CaTa2O6 in P4/mmm by WC → calculated band gap 2.05 eV; vs experiment: CaTa2O6 (phase not stated): band gap 4.0 eV
SrCd5Se6 in C2/m by GGA-PBEsol → calculated band gap 0.48 eV
SnNi2Sb in P-6m2, +0.75% (11-20) biaxial strain by GGA-PBEsol → calculated band gap 0.00 eV
Sc6S2OSe6 in Imm2, -1.2% (001) biaxial strain by HSE → calculated band gap 3.33 eV